Calculated properties

wurtzite AlN [P63mc], Sc on Al's site next to Ti on Al's site, charge 0, spin 1/2, about Cs symmetry, nucleus: Sc with 4 N at 2.03 to 2.09 Å, part of the defect, 3.12 Å from the atom with the most spin
functional: PBEsol on HSE06 geometries
net unpaired spin inside the atomic Voronoi polyhedron: 0.073 electrons

initially clean NbN(100) after adsorption of 10.3 H atoms per nm², 0.78 nm² slab cell
functional: rev-vdW-DF2//r2SCAN+rVV10
remark: a rebuilt layer, which a real surface needn't reach
φ: 4.36 eV
ΔΦ relative to the unmodified surface: 0.80 eV

TiO2 in the anatase structure with 1 interstitial Zn accompanying 1 Zn-for-Ti substitution per 16 formula units, stress-free, lowest-energy arrangement identified
functional: r2SCAN+rVV10
remark: this method missed its lab check; the rutile cell can't hold a distortion that may lower it; these methods wrongly put other TiO2 phases below rutile
total-energy difference (this phase minus rutile): 12.2 meV per formula unit

8-formula-unit perovskite SrHfO3 cell containing 1 In and 1 Ta in place of Hf atoms, most stable configuration found, fully relaxed (zero stress), space group P-1, a ≤ b ≤ c in pseudocubic setting, single domain, clamped, 0 K
functional: LDA
remark: the same calculation in r2SCAN+rVV10 missed its lab check
lowest principal static k-value: 25.5
middle eigenvalue of ε_static: 29.6
maximum static dielectric eigenvalue ε_max: 31.4

tetragonal polymorph of Hf0.5Zr0.5O2 (P42/nmc), epitaxially strained to the (011) plane of the polar phase at -1% biaxial strain, in its own lowest-energy orientation, single Hf16Zr16O64 SQS
functional: PBEsol
remark: the same calculation in r2SCAN+rVV10 missed its lab check
relative energy (polar Pca2_1 film = 0): 47.2 meV per formula unit

F at an interstitial site of the (112)[1-10] STGB in θ-CuAl2, number of solute atoms per unit GB area = 1.21 nm⁻²
functional: PBEsol + Landauer transport
remark: the same calculation in r2SCAN missed its lab check on pure metals' clean boundaries; may include another fault beside the boundary; a lower structure may exist; may not be converged
change in specific resistance relative to the clean grain boundary: 0.116 fΩ m²
specific resistance: 0.632 fΩ m²
electron reflection coefficient R (mean): 39.4 %
Landauer conductance per unit cross-sectional area: 0.6229 ×10¹⁵ S/m²

diamond (C), substitutional Pd, charge 0, spin 1, about C3v symmetry, nucleus: C with 4 C at 1.51 to 1.56 Å and 1 Pd at 2.49 Å, 2.49 Å from the atom with the most spin, mean of 3 alike
functional: r2SCAN on HSE06 geometries
net unpaired spin inside the atomic Voronoi polyhedron: -0.005 electrons

monoclinic HfO2 [P2_1/c], H–Ti complex (H_i–Ti_Hf), total spin moment of 0 μB in the -1 charge state and 1 μB in the -2 charge state, with a metastable structure in the -2 charge state
functional: HISS
remark: one charge is never the lowest (negative U); the pair isn't bound at some charges; such values missed their lab check
vertical emission energy for recombination of a conduction band electron with the defect in charge state -1: 0.49 eV
vertical photoionization energy for electron emission from charge state -2: 3.65 eV

3C-SiC [F-43m], In substituting for C, +2 charge state with 3 unpaired e⁻
functional: PBEsol (partly with r2SCAN force constants) + T-matrix
remark: not checked against measurements; the defect's scattering is probably a little low; a charged defect's resonance can depend on the cell's size; leaves out scattering by the defect's spin or reorientation; from a small supercell, whose images affect the defect strongly
frequency of the lowest phonon-scattering resonance, sharp or broad, determined from scattering phase shifts: 2.6 THz

clean Ir(111) surface, band of the rock of CH2 bonded to two C (mixed with the rock of CH3 bonded to C; the higher in wavenumber of 2 such; one mode per cell) at the reacting site after the step Ru(EtCp)2 → C14H17Ru* + H* (Ru(EtCp)2 dissociates at a C-H bond of an ethyl's CH3), 1.0 nm² per periodic cell
functional: r2SCAN+rVV10
remark: such values missed their lab check in r2SCAN+rVV10; the product may have lower forms
ν̃_harm: 789 cm-1
harmonic frequency with H replaced by D: 588 cm-1

decomposition of SiHCl3* to SiHCl2* + Cl* on the Ni/Si termination of NiSi(111) in the presence of preadsorbed nickel (7.8 atoms/nm²), slab cell with a surface area of 1.16 nm²
functional: harmonic transition-state theory on rev-vdW-DF2
remark: this method missed its lab check on clean surfaces' barriers; an adsorbed state may be short-lived; it may split as it lands; only an estimate, as no saddle converged
log10 of the rate constant of the forward reaction in s⁻¹ at 200 °C: 10.6
log10 of the rate constant of the forward reaction in s⁻¹ at 300 °C: 10.9
log10 of the rate constant of the forward reaction in s⁻¹ at 400 °C: 11.1

zincblende GaP [F-43m], interstitial K atom, growth conditions chosen to minimise the dopant's formation energy, K chemical potential -0.59 eV referenced to the element
functional: r2SCAN with HSE06 band edges
remark: a lower state may be missing; not checked against measurements
defect formation energy ΔHD,q (q = +1, EF = EV): 3.12 eV
formation energy for EF in the middle of the band gap: 4.25 eV